DFT results

Nb1 S8 Ta2 W1 (space group P3m1), antimony dopant on a tantalum site (site 2 of 2), 1/6 substitution; MACE-MPA-0 (machine-learned potential) (remark: doubtful: it includes the strain energy of another functional's geometry); substitutional energy 4.34 eV